Computed values

Formula  Space group  Functional  Remark  C44 [GPa]  ν (Hill average)  Longitudinal sound velocity vl (polycrystalline) [km s⁻¹]  Transverse wave speed cT in a polycrystalline solid [km s⁻¹]  Debye temperature from elastic constants [K]
Cu3 V1  P63/mmc  MACE-MPA-0 (machine-learned potential)  not the ground state  47.43  0.336  4.976  2.473  354.1